Simulation summary

PBEsol+SOC predicts that sodium-site lanthanum in NaCu2 (Fd-3m) (1 in 8) has a density of states within about 0.4 eV of the Fermi level of 0.350 states/eV per atom.

PBE+D3(BJ) gives TaNbW2Se6S2 (Pm) a density of states within about 0.4 eV of the Fermi level of 0.371 states/eV per atom and an energy of mixing from TaNbW2Se8 and TaNbW2S8 in the Pmm2 structure of 0.729 meV/atom.

r2SCAN meta-GGA predicts that germanium-site gallium in GeFe2O4 (Fd-3m) (1 in 4) has a density of states within about 0.4 eV of the Fermi level of 0.344 states/eV per atom, a spin polarisation near the Fermi level of -98.72 %, a net spin moment of the cell of 33.01 μB and a largest spin moment on one atom of 3.527 μB.

DFT (PBE) gives Sn3SiGe4 (P-43m) a density of states within about 0.4 eV of the Fermi level of 0.041 states/eV per atom.